Compound & Case & Method & Remark & Core-level F 1s binding energy (from the vacuum level of the adsorbate-free surface, calibrated to one measured line) [eV] \\
\hline
($\bar{1}$11)-oriented monoclinic HfO$_2$ after surface hydroxylation (2.3 × 10¹⁴ terminal and 2.3 × 10¹⁴ bridging OH groups/cm²) & F atom (bonded to Hf of the surface; accepting an H bond from O) of reacted SiMe3F (split into C3H9Si (on O) and F (on Hf)), coverage 0.76 per nm² & r2SCAN ΔSCF on r2SCAN+rVV10 geometries & its lab check passed, but had no case like this; other products may be lower & 689.25 \\